Calculated properties

At the hybrid DFT (HSE06) level, Cu2AlBS4 (Aem2, #39) shows a heat of formation of -0.7 eV atom⁻¹. According to DFT (PBEsol), CsMg3CdAs3 (Pmm2, #25) has a cell volume per atom of 26 Å³ per atom.